Calculated properties

Q: What does HSE06 ΔSCF on r2SCAN+rVV10 geometries give for a surface Zn atom (bonded to 3 O, and to F of the adsorbate; level with the adsorbate-free surface's top heavy atom) beside the adsorbed product of the step WF6 → WF5* + F* on pristine (10-10)-oriented slab of wurtzite-phase ZnO (coverage 0.75 per nm²) (remark: its lab check passed, but had no case like this; its calibration, in a metal, may not carry over; the product may have lower forms)?
A: The core-level Zn 2p3/2 binding energy (from the vacuum level of the adsorbate-free surface, calibrated to one measured line) is 1026.46 eV.